crystal	space group	case	functional	remark	result
Pb7S4Se3	R-3m, #166	uniaxially strained by -3% along [11-20]	PBE	-	energy difference ΔE with respect to the unstrained lattice 5.004 meV per atom; uniaxial stress (+ tensile, − compressive) -1.885 GPa
Cd5ZnS6	R3	-2% biaxial strain in the (0001) plane	MACE-MPA-0 (machine-learned potential)	-	energy difference ΔE with respect to the unstrained lattice 6.073 meV per atom; average in-plane stress (tensile positive) -1.971 GPa
Ga2CS	P3m1	+3% biaxial strain in the (0001) plane	LDA	-	energy difference ΔE with respect to the unstrained lattice 23.15 meV per atom; average in-plane stress (tensile positive) 7.504 GPa
Mg3Zn2O5	C2/m, #12	uniaxially strained by -3% along [001]	SevenNet-l3i5 (machine-learned potential)	-	energy difference ΔE with respect to the unstrained lattice 6.707 meV per atom; uniaxial stress (+ tensile, − compressive) -7.126 GPa
ScZrVMn	Pmmm, #47	[100], [010] shear strain component = +4.5%	SevenNet-l3i5 (machine-learned potential)	not the ground state	energy difference ΔE with respect to the unstrained lattice 2.333 meV per atom; shear stress 0.957 GPa
GaAl3O6	R3, #146	(0001)-plane biaxial strain: +2.4%	SevenNet-l3i5 (machine-learned potential)	-	energy difference ΔE with respect to the unstrained lattice 15.87 meV per atom; average in-plane stress (tensile positive) 11.32 GPa
Pb2AlNbO6	P4/mmm, #123	(001)-plane biaxial strain: +1.5%	LDA	doubtful	energy difference ΔE with respect to the unstrained lattice 5.855 meV per atom
GaAl3B2P6	Cm	-3% biaxial strain in the (100) plane	PET-MAD-S 1.6 (machine-learned potential)	-	energy difference ΔE with respect to the unstrained lattice 20.24 meV per atom; average in-plane stress (tensile positive) -6.468 GPa
In2Al2NAs3	Pm, #6	uniaxially strained by +1.2% along [100]	SevenNet-0 (machine-learned potential)	-	energy difference ΔE with respect to the unstrained lattice 0.334 meV per atom; uniaxial stress (+ tensile, − compressive) 0.419 GPa
PbCaSb4O12	P-31m	-1% uniaxial strain along [1-100]	PBEsol	-	energy difference ΔE with respect to the unstrained lattice 0.691 meV per atom; uniaxial stress (+ tensile, − compressive) -1.672 GPa
Li4CoF7	F-43m, #216	(001)-plane biaxial strain: +1.5%, cell clamped out of plane	PET-OMat-S (machine-learned potential)	-	energy difference ΔE with respect to the unstrained lattice 1.913 meV per atom; average in-plane stress (tensile positive) 1.549 GPa
Cd2ZnS3	I-4m2	-3% biaxial strain in the (001) plane	Stillinger-Weber (force field)	-	energy difference ΔE with respect to the unstrained lattice 16.91 meV per atom; average in-plane stress (tensile positive) -3.974 GPa